[DFT-HSE06] LiInAs (space group P-3m1): E_f = -0.54 eV atom⁻¹
[DFT-r2SCAN] Ru2GeSb (space group Pmc21): E_f = -0.16 eV atom⁻¹
[DFT-r2SCAN] NbW2VC4 (space group Cmm2): E_f = -0.19 eV atom⁻¹
[DFT-r2SCAN] CuNbAl2 (space group P4/mmm): E_f = -0.39 eV atom⁻¹
[BEEF-vdW] CaMg2Ga4 (space group I4/mmm): E_f = -0.24 eV atom⁻¹
[DFT (LDA)] V2Os (space group P-3m1): E_f = -0.36 eV atom⁻¹
[DFT-PBEsol] IrAl2 (space group P-62m): E_f = -0.75 eV atom⁻¹
[DFT-HSE06] Cs2YAgBr6 (space group Fm-3m): E_f = -1.82 eV atom⁻¹
[PET-OMat-S (machine-learned potential)] CsGaC2S6 (space group R-3): E_f = -0.14 eV atom⁻¹
[SevenNet-l3i5 (machine-learned potential)] LiLaSe2 (space group R-3m): E_f = -1.73 eV atom⁻¹
[PET-MAD-S 1.6+D3(BJ) (machine-learned potential)] CaYAgSe3 (space group Cmcm): E_f = -1.70 eV atom⁻¹
[PET-OMat-S (machine-learned potential)] HfCrN (space group P4/nmm): E_f = -1.15 eV atom⁻¹
[rVV10] Zr3TeS3Se2 (space group Cm): E_f = -1.42 eV atom⁻¹
[vdW-DF-cx] Al7P4Sb3 (space group R3m) (remark: doubtful: it includes the strain energy of another functional's geometry): E_f = -0.32 eV atom⁻¹
[HSE06+D3(BJ)] TaPt2Se2S3Te (space group Cm): E_f = -0.59 eV atom⁻¹
[DFT (LDA)] CaMg2Ag3 (space group P4/mmm) (remark: doubtful: it includes the strain energy of another functional's geometry): E_f = -0.25 eV atom⁻¹
[PET-OMat-S (machine-learned potential)] NiAu2In (space group P4/mmm): E_f = -0.09 eV atom⁻¹
[DFT-PBEsol] La3Ni2Au2 (space group C2/m): E_f = -0.58 eV atom⁻¹
[WC] cubic Li3Sb (remark: doubtful: it includes the strain energy of another functional's geometry): E_f = -0.66 eV atom⁻¹
[MS-B86bl] Sr2PBr (space group I41/amd): E_f = -1.60 eV atom⁻¹
[rVV10] MnTeF (space group P3m1) (remark: not the ground state): E_f = -1.05 eV atom⁻¹
[DFT-HSE06] NiPt2Pd (space group P4/mmm): E_f = -0.25 eV atom⁻¹
[PET-OMat-S (machine-learned potential)] Co3RhAs4 (space group Pm): E_f = -0.32 eV atom⁻¹
[r2SCAN-L] ZrZnAg2 (space group I-4m2): E_f = -0.06 eV atom⁻¹
[DFT (LDA)] MgCu3B (space group Pm-3m): E_f = 0.06 eV atom⁻¹
[MS2] Al2In2PAsSb2 (space group Fmm2) (remark: doubtful: it includes the strain energy of another functional's geometry): E_f = -0.24 eV atom⁻¹
[RPA@r2SCAN] K2PdH6 (space group Fm-3m): E_f = -0.22 eV atom⁻¹
[BLYP] InGaAlN3 (space group P3m1) (remark: doubtful: it includes the strain energy of another functional's geometry): E_f = -0.46 eV atom⁻¹
[MS1] BeHg4Te5 (space group I-4): E_f = -0.27 eV atom⁻¹
[MACE-MPA-0 (machine-learned potential)] LaY4LiS8 (space group I-4): E_f = -2.00 eV atom⁻¹
[DFT-PBEsol] CaBiN (space group Pmmn): E_f = -0.52 eV atom⁻¹
[DFT-HSE06] ordered W0.4Mo0.6N (space group P-6m2) (remark: doubtful: it includes the strain energy of another functional's geometry): E_f = -0.17 eV atom⁻¹